Computed values

At the hybrid DFT (HSE06) level, TaScS4 in #10 shows a calculated band gap of 0.73 eV. According to hybrid DFT (HSE06), cubic perovskite rubidium calcium trichloride has a calculated band gap of 6.39 eV. According to hybrid DFT (HSE06), AgCdScI6 in P312 has a calculated band gap of 1.87 eV. At the r²SCAN+rVV10 level, LiSrSb in P-6m2 shows a calculated band gap of 0.64 eV. According to DD-r²SCANH, Mg2PCl in #122 has a calculated band gap of 3.53 eV. According to hybrid DFT (HSE06), BiMgNa in #186 has a calculated band gap of 0.44 eV. According to evGW0, GaSrKH6 in #216 has a calculated band gap of 4.23 eV. At the r²SCAN+U level, Li6NiCo2O6F3 in P21/c shows a calculated band gap of 0.79 eV. At the r²SCAN+rVV10 level, BiPtCa in #62 shows a calculated band gap of 0.00 eV. At the hybrid DFT (HSE06) level, cubic rubidium germanium triiodide shows a calculated band gap of 0.63 eV. According to DFT (r2SCAN), AlAuSc in #190 has a calculated band gap of 0.00 eV. Experiment gives BaSnP2O8 (C2/m) an optical gap of 3.65 eV (UV absorption edge, UV-Vis absorption). According to hybrid DFT (HSE06), α-BaSnP2O8 has a calculated band gap of 5.94 eV. According to DFT (r2SCAN), Ga3ZnLa in #119 has a calculated band gap of 0.00 eV. At the DFT-PBEsol level, Ta2WMo in Fm-3m shows a calculated band gap of 0.00 eV. According to r²SCAN+rVV10, RbB2F7 in #8 has a calculated band gap of 8.90 eV. At the hybrid DFT (HSE06) level, Sn3GeTeS3 in #31 shows a calculated band gap of 1.06 eV. According to hybrid DFT (HSE06), Hf2Sc3KCs2S10 in #12 has a calculated band gap of 2.58 eV. According to hybrid DFT (HSE06), NaGe2N3 in #36 has a calculated band gap of 4.04 eV. According to an optimally tuned hybrid with spin-orbit coupling, cubic perovskite caesium lead bromide has a calculated band gap of 1.58 eV. According to DFT (r2SCAN), L12 Co3Ti has a calculated band gap of 0.00 eV. At the hybrid DFT (HSE06) level, NaAsTe2 in C2/c shows a calculated band gap of 1.16 eV. At the hybrid DFT (HSE06) level, Ga2ZnCu2Se5 in #5 shows a calculated band gap of 1.40 eV. According to hybrid DFT (HSE06), AgGe2SbTe4 in #65 has a calculated band gap of 0.00 eV. According to DFT (r2SCAN), WTlKO4 in #2 has a calculated band gap of 4.41 eV.